transition-state theory with Eckart tunneling on ωB97M-V//ωB97X-D3(BJ) predicts that the gas-phase reaction SiCl3(CH2CH2CH3) + SiH(OSiH3)3 → Si(OSiH3)3(SiCl2(CH2CH2CH3)) + HCl (second reactant: a molecular model of a hydride; surface modeled: silica) (remark: not checked against measurements) has a log10 of the reaction probability per collision (100 °C, high-pressure limit) of -40.4, a log10 of the reaction probability per collision (200 °C, high-pressure limit) of -33.2, a log10 of the reaction probability per collision (300 °C, high-pressure limit) of -28.5 and a log10 of the reaction probability per collision (400 °C, high-pressure limit) of -25.2. HSE06 ΔSCF gives a Ga atom (bonded to 3 O at 1.80 to 1.83 Å and 1 N at 1.98 Å; 1.2 Å into the amorphous SiO2 from the interface at the N face (000-1) of Al0.25Ga0.75N) in a stack of SiO2 on polar-face Al0.25Ga0.75N (remark: atoms' shifts narrowly missed their lab check; one small model of the interface; includes this model's interface dipole) a core-level Ga 2p binding-energy shift (relative to the mean line inside the Al0.25Ga0.75N) of 0.27 eV. HSE06 gives a Si dangling bond (backed by three Si, a model of the Pb1 centre) with B in place of the Si near the interface of Si4O5N2 on Si(001) (1.1 Å deep in Si, measured from interface 2) (remark: one site in one model; not checked against measurements) a passivation reaction energy (negative if exothermic) exchanging atoms with α-rhombohedral B and Si (Fermi level at mid-gap of Si) of 0.11 eV. DD-RSH-CAM gives Na in an interstitial position in FeSi-type ruthenium monosilicide (P2_13) (remark: the guest may have taken a host atom's site; this charge state isn't settled) a distance from the Na atom to its nearest neighbour, Si (charge -1) of 2.34 Å. LAK on r²SCAN geometries gives an O atom (neighbours Ga at 1.84 Å (which has 3 O), Zn at 1.95 Å (4 O), Zn at 2.09 Å (4 O), In at 2.56 Å (6 O); 3.19 Å from the defect) at an O vacancy (charge +1; the missing O was bonded to 1 Ga and 2 Zn; nearest metals Ga at 1.7 Å, Zn at 2.1 Å, Zn at 2.4 Å, Ga at 3.2 Å and Ga at 3.4 Å) in amorphous InGaZnO4 (a-InGaZnO4) (remark: a learned potential made the glass; it may ionize in a larger cell; this form is never the stable one in HSE06) a net s spin on the atom (in its PAW sphere) of 0.006 electrons and a net p spin on the atom (in its PAW sphere) of 0.058 electrons. harmonic transition-state theory on optB88-vdW//rev-vdW-DF2 predicts that the elementary step *N(CH3)2 + *H2O → *HN(CH3)2 + *OH on the W(110) surface (remark: the same calculation in rev-vdW-DF2 missed its lab check on barriers) has a log10 of the forward rate constant in s⁻¹ (200 °C, per site at unit coverages) of 8.2, a log10 of the forward rate constant in s⁻¹ (300 °C, per site at unit coverages) of 9.0, a log10 of the forward rate constant in s⁻¹ (400 °C, per site at unit coverages) of 9.5 and a log10 of the backward rate constant in s⁻¹ (300 °C, per site at unit coverages) of 4.9. PBE0-D3(BJ) predicts that the gas-phase reaction Cu(P(CH3)3)Cp → CuCp + P(CH3)3 (remark: not checked against measurements) has a reaction enthalpy at 298 K of 221.8 kJ/mol and a reaction entropy at 298 K and 1 bar of 166 J/(mol K). HSE06-D3(BJ)//r²SCAN+rVV10 predicts that the reaction SiMe3(NMe2) → SiMe3* + NMe2* (SiMe3(NMe2) = (dimethylamino)trimethylsilane) on aminated m-HfO2(001) (3.8 μ-NH2 and 3.8 μ-OH per nm²) (A = 1.06 nm² per cell) (remark: r2SCAN+rVV10 missed its lab check on barriers; the slab has a lower form) has an activation barrier (from the adsorbed state) of 1.02 eV and a transition-state energy (relative to the separated reactants) of 0.16 eV. r²SCAN with HSE06 band edges gives interstitial H in GaAl7N8 (Cm) (an ordered alloy) (remark: a lower state may be missing; the host's gap may be too narrow) a transition level above valence band (+1/-1) of 3.15 eV and a transition level below conduction band (+1/-1) of 2.08 eV. LDA gives ferroelectric Pca21-phase HfO2 with uncompensated V_O (1.56% of O sites) (uniform switching with interconversion of polar and spacer layers, Hf32O63 supercell, no external stress) (remark: the same calculation in r2SCAN+rVV10 missed its lab check; another path to the same state is lower; real films switch at far lower fields) an intrinsic coercive field from the path's steepest slope (forward) of 23.0 MV/cm and an intrinsic coercive field from the path's steepest slope (backward) of 22.3 MV/cm. r²SCAN+rVV10 on rev-vdW-DF2 geometries predicts that an ordered monolayer of the thiol C2H6S (R-SH → RS* + ½ H2, R = ethyl) on bare Ni(111) (4.81 molecules per nm², 1 per cell) (remark: this kind of calculation missed its lab check; such changes were mostly too negative) has a change in work function on coating of -2.00 eV. r²SCAN+rVV10//rev-vdW-DF2 gives the reaction Al(CH3)3* + MoOCl3* → Al(CH3)3Cl* + MoOCl2* on Mo(110) (remark: this method puts whole depositions too far uphill; a pose with a barely broken bond is lower) a reaction energy (each species adsorbed separately) of 1.07 eV. r²SCAN+rVV10 gives bis(ethylcyclopentadienyl)ruthenium adsorbed on bare WC(0001), ending in W (0.88 nm² cell) (remark: crowded by its periodic images; the adsorbed molecule has a nearly broken bond) a change in the cell's dipole moment on adsorption (positive if its positive end points outward) of 0.89 e Å, a change in work function on adsorption of -1.84 eV, a zero-point correction to the adsorption energy of -0.28 eV and a harmonic entropy of adsorption (250 °C, 1 bar) of -210 J/(mol K). PBE0-D3(BJ) gives the gas-phase reaction Ti(OMe)4 + NH3 → Ti(NH2)(OMe)3 + MeOH (remark: not checked against measurements; the saddle lies below the separated products; the barrier from the reactants' complex may be much higher) an activation enthalpy at 298 K (one step, from separated reactants) of 45.8 kJ/mol and an activation entropy at 298 K and 1 bar (one step, from separated reactants) of -167 J/(mol K). ωB97M-V/C-PCM//B3LYP-D4 predicts that the aqueous cleavage of the Ti-N bond of Ti(OOH)(OH)2-NHTi(OH)3 (a cluster model of titanium nitride in peroxide) by F⁻ (3 additional explicit water molecules, 1 M etchant, pathway in which the metal first binds the incoming group) (remark: this method missed its lab check; the change with temperature is unreliable; the metal has fewer neighbors than in many solids, so may react far more easily than its film; the metal may hold too few waters; ωB97M-V's barriers on metals are below measured ones; forms with a further bridge, which can be much lower, were left out) has a log10 of the Eyring rate per bond in s⁻¹ (80 °C, 1 mol/L of etchant) of 6.9. optB86b-vdW on r²SCAN geometries predicts that Ti migration by the vacancy mechanism in HfN (Fm-3m) (on Hf's site, paired with a vacancy of Hf, rich limits set by the pure elements or spontaneous vacancies, ignoring other compounds) (remark: the same calculation in r2SCAN missed its lab check; diffusion in real samples may be far faster) has an activation energy of diffusion with equilibrium vacancies (Hf-rich) of 5.84 eV and an activation energy of diffusion with equilibrium vacancies (N-rich) of 4.18 eV.